First-principles data

diffusion of the interstitial Cu along the Σ13 (320)[001] symmetric tilt grain boundary in rock-salt TiN / RPBE (remark: not checked against measurements; a path might leave an antisite behind; may depend on the cell's width) / migration barrier (along [2-30]) 6.36 eV / migration barrier in the easiest direction minus the bulk's 0.99 eV / migration barrier in the easiest direction minus the bulk's, plus the segregation energy -5.35 eV
amorphous mixed oxide of indium, gallium and zinc in the atomic proportions 1:4:1, Ga atom (bonded to 4 O; 3.10 Å from the defect) at interstitial H (charge +1; as a hydroxyl; nearest metals Ga at 2.3 Å, Ga at 2.4 Å, Zn at 2.5 Å, Zn at 2.6 Å and Ga at 3.1 Å) / HSE06 on r2SCAN geometries (remark: such values missed their lab check; a learned potential made the glass) / quadrupole coupling C_Q of ⁷¹Ga -19.3 MHz
hydroxylated (001) surface of anatase TiO2 with 4.7 terminal OH groups per nm², C atom (bonded to H and 2 N; C-N 1.33 to 1.34 Å) of intact adsorbed 1,2,4-triazole, coverage 0.78 per nm² / PBEsol ΔSCF on r2SCAN+rVV10 geometries (remark: the real surface's full reconstruction is left out) / core-level C 1s binding energy (from the vacuum level of the adsorbate-free surface, calibrated to one measured line) 291.84 eV
A-type lanthana, N dopant on an O site (NO), net spin 0 μB at charge +7 and 1 μB at charge +6, in a metastable form at charge +7 / HSE06 (remark: it has rearranged away from the named sites; one charge is never the lowest (negative U); an unsure charge correction; one charge would lose its carrier to a band; the host itself traps this carrier about as well) / transition level above valence band (+7/+6) -0.05 eV / transition level below conduction band (+7/+6) 5.29 eV
orthorhombic zirconium disilicide (ZrSi2) (No. 63), diffusion of interstitial Ar, at rest Ar takes a site of Si and pushes that atom out, in the slowest direction, along [010] / RPBE + harmonic transition-state theory on rescaled r2SCAN geometries and vibrations (remark: not checked against measurements; the small cell strains the saddle, raising its energy; one saddle of the network is mostly a move of host atoms, with an assumed prefactor; most of the impurity would be trapped at vacancies, so a measured diffusivity would be lower; reaching this path from the most stable site may cost more) / log10 of the diffusivity in m²/s (100 °C) -54.7 / log10 of the diffusivity in m²/s (400 °C) -33.3 / log10 of the diffusivity in m²/s (800 °C) -23.3 / activation energy of diffusion (Arrhenius slope at 400 °C) 3.56 eV / log10 of the diffusion prefactor D0 in m²/s (400 °C) -6.6
HfO2(-111) (monoclinic, hydroxylated, 2.3 terminal OH + 2.3 bridging OH + 2.3 H2O per nm²), N atom (in C8H24N4Ta; bonded to 2 C and Ta, and to Hf of the surface) of the adsorbed product of the step O-H* + Ta(NMe2)5 → O-Ta(NMe2)4* + HNMe2, coverage 0.76 per nm² / r2SCAN ΔSCF on r2SCAN+rVV10 geometries (remark: its lab check passed, but had no case like this; the product may have lower forms) / core-level N 1s binding energy (from the vacuum level of the adsorbate-free surface, calibrated to one measured line) 402.42 eV
zincblende aluminum arsenide, Si dopant on an Al site paired with a Te dopant on an As site (SiAl–TeAs), charge 0, C3v symmetry, local vibrational mode: the 2nd highest of 3, mostly of atoms other than the defect's Si, 2-fold degenerate, in a phonon gap / r2SCAN / share of the mode's kinetic energy (on the defect's Si) 0.04
gaseous Sn(OH)(iPr-amd), name: (N,N'-diisopropylacetamidinato)(hydroxo)tin / binary-encounter-Bethe (BEB) theory on Hartree-Fock orbitals with an ωB97M-V threshold (remark: this method missed its lab check) / peak total electron-impact ionization cross section 29.3 Å²
CCCH2CH2C(O)O* dissociation to CCCH2CHC(O)O* + H* at the (100) surface of iridium / RPBE//rev-vdW-DF2 / activation barrier from the adsorbed reactant 1.36 eV
cubic yttria (No. 206), Hf dopant on an Y site paired with a Si dopant on an Y site (HfY–SiY), charge -1, C1 symmetry, local vibrational mode: the 2nd highest of 2 found about its light atoms, mainly a stretch of O-Si / r2SCAN / share of the mode's kinetic energy (on an O 1.72 Å from the defect's Si) 0.59 / share of the mode's kinetic energy (on the defect's Si) 0.24 / share of the mode's kinetic energy (on an O 1.71 Å from the defect's Si) 0.02 / angle of the motion from a ⟨110⟩ direction (for the defect's Si) 22 degrees
grain-boundary diffusion of F in the bcc W Σ13 (510)[001] symmetric tilt boundary / PBEsol (remark: the same calculation in r2SCAN missed its lab check) / migration barrier of the interstitial F (along [001]) 0.63 eV / migration barrier of the interstitial F (along [1-50]) 3.43 eV
gaseous Zr(GeH3)(NMe2)3, name: tris(dimethylamido)(germyl)zirconium / ωB97X-D3(BJ) / zero-point energy 7.322 eV
orthorhombic Pmc2₁ MgZnO2 with Cl at 2.6×10²¹ cm⁻³ on 6.25% of O sites, ordered alloy, periodic array of neutral dopants, site beside 2 Mg and 2 Zn, at the undoped r2SCAN lattice, site symmetry m, no spin-orbit coupling / HSE06 on r2SCAN geometries (remark: not checked against measurements; another form is close in energy, and other methods may prefer it) / dopant scattering potential for electrons (rms matrix element times cell volume, between states 0.96 Å⁻¹ apart and 1.88 eV from the band edge) 30 eV Å³
a-In-Zn-O (cation ratio In:Zn = 2:1), O atom (bonded to 4 In; 3.21 Å from the defect) at interstitial H (charge +1; as a hydroxyl; nearest metals Zn at 2.5 Å, In at 2.6 Å, In at 2.7 Å, In at 3.1 Å and Zn at 3.1 Å) / LAK on r2SCAN geometries (remark: such values missed their lab check; a learned potential made the glass; includes a lasting rearrangement of the glass) / quadrupole coupling C_Q of ¹⁷O 2.06 MHz
the aqueous cleavage of the Si-N bond of Si(NH2)2F-N(SiH3)2 (a cluster model of silicon nitride) by H3PO4 with H3O⁺, 3 further explicit waters, etchant at 1 mol/L, its parts already together, associative path / LC-ωPBE-D3(BJ)/SMD//B3LYP-D4 (remark: this method missed its lab check; in ωB97M-V/SMD it lies below a neighboring minimum, so is no barrier from that side) / Gibbs energy of the fourth transition state relative to the separated reactants (H transfer, 25 °C) -96.7 kJ/mol
amorphous Ga-Zn oxide (Ga:Zn = 1:2), Zn atom (bonded to 4 O; 3.80 Å from the defect) at an O vacancy holding one H (charge -1; as H on metal; the missing O was bonded to 4 Zn; nearest metals Zn at 1.7 Å, Zn at 2.0 Å, Zn at 2.3 Å, Zn at 2.7 Å and Zn at 3.3 Å) / HSE06 on r2SCAN geometries (remark: such values missed their lab check; a learned potential made the glass; it may ionize in a larger cell; metals trap two of the electrons, and in HSE06 such forms are almost never as stable as charge +1; includes a lasting rearrangement of the glass) / quadrupole coupling C_Q of ⁶⁷Zn 32.1 MHz